Task: estimate the MACE-MPA-0 (machine-learned potential) result for Pb2CdSn3Se6 (C2/m).
Answer: formation energy per atom -0.48 eV/atom

Task: estimate the r2SCAN result for HfMoGaC (P-3m1).
Answer: formation energy per atom -0.52 eV/atom

Q: What does r2SCAN+D3(BJ) give for HfNb2Te6 (P-31m)?
A: The formation energy per atom is -0.64 eV/atom.

Q: What does r2SCAN+D3(BJ)-ATM+SOC give for Cs2SnBr2Cl2I2 (Fmmm)?
A: The formation energy per atom is -1.59 eV/atom.

Q: What does r2SCAN+rVV10 give for YZn2Al2 (I4/mmm)?
A: The formation energy per atom is -0.47 eV/atom.

Q: What does r2SCAN give for GdYIr3Ga (R3m)?
A: The formation energy per atom is -0.88 eV/atom.

Q: What does PET-MAD-S 1.6 (machine-learned potential) give for InGa3P2As2 (R3m)?
A: The formation energy per atom is -0.41 eV/atom.

Q: What does r2SCAN+SOC give for Y2Si3Al3 (Pmmm)?
A: The formation energy per atom is -0.31 eV/atom.

Task: estimate the MACE-MPA-0 (machine-learned potential) result for MoPt (Amm2).
Answer: formation energy per atom -0.24 eV/atom

Task: estimate the BEEF-vdW result for YZr5Al4 (P4/mmm).
Answer: formation energy per atom -0.31 eV/atom

Q: What does SOGGA give for Sr2Ca2Mg2AsP3 (Cm)?
A: The formation energy per atom is -1.03 eV/atom.

Task: estimate the SCAN result for Zr2VTiSi4 (Pm) (remark: doubtful: it includes the strain energy of another functional's geometry).
Answer: formation energy per atom -0.70 eV/atom

Q: What does vdW-DF-cx give for SrMgTi2SnO8 (Cm) (remark: doubtful: it includes the strain energy of another functional's geometry)?
A: The formation energy per atom is -2.81 eV/atom.

Q: What does HSE06 give for W2IrAg (Pmmm) (remark: doubtful: it includes the strain energy of another functional's geometry)?
A: The formation energy per atom is 0.32 eV/atom.

Task: estimate the r2SCAN result for Zn5CdS2Se4 (P1).
Answer: formation energy per atom -0.87 eV/atom

Task: estimate the WC result for InSn (P4/mmm) (remark: doubtful: it includes the strain energy of another functional's geometry).
Answer: formation energy per atom 0.00 eV/atom